crystal  symmetry  theory  volume [Å³ per atom]
TiSi3O8  P3m1  SevenNet-l3i5+D3(BJ) (machine-learned potential)  18.9
In4AsP3  Pm, monoclinic  GFN1-xTB (tight binding)  26.9